alpha-Ga4GeO8 by ensemble Monte Carlo (on r²SCAN's valleys corrected by HSE06) -> average electron velocity over the first 50 nm at 300 kV/cm 1.97 10⁷ cm/s, electron drift velocity at 300 kV/cm 2.07 10⁷ cm/s
MgGa2SnN4 [No. 31], bands: hse06, direction: fastest, kelvin: 300, field: 300, length: 50 by ensemble Monte Carlo (on r²SCAN's valleys corrected by HSE06) -> average electron velocity over the first 50 nm at 300 kV/cm 3.88 10⁷ cm/s, electron drift mobility in the field direction from Monte Carlo simulation 2100 cm2/V·s
HfSnO4 [No. 51], bands: hse06, direction: fastest, kelvin: 300, field: 300, length: 50, deformation: 0.5 by ensemble Monte Carlo (on r²SCAN's valleys corrected by HSE06, with an input set by hand) (remark: with an input chosen by hand) -> average electron velocity over the first 50 nm at 300 kV/cm 1.69 10⁷ cm/s, electron drift mobility in the field direction from Monte Carlo simulation 210 cm2/V·s
ordered Sc0.125Ga0.875N [No. 8] by ensemble Monte Carlo (on r²SCAN's valleys corrected by HSE06) -> average electron velocity over the first 50 nm at 300 kV/cm 3.51 10⁷ cm/s, electron drift velocity at 300 kV/cm 2.38 10⁷ cm/s
ordered Ga0.5Al0.5N [No. 156], bands: hse06, direction: fastest, kelvin: 300, field: 300, length: 50, alpha: 0.52 by ensemble Monte Carlo (on r²SCAN's valleys corrected by HSE06, with an input set by hand) (remark: with an input chosen by hand) -> average electron velocity over the first 50 nm at 300 kV/cm 2.74 10⁷ cm/s, electron drift mobility in the field direction from Monte Carlo simulation 1500 cm2/V·s